First-principles data

r2SCAN+rVV10 gives InSnCl3 (Pnma) a net magnetization of 0.00 Bohr magnetons per atom.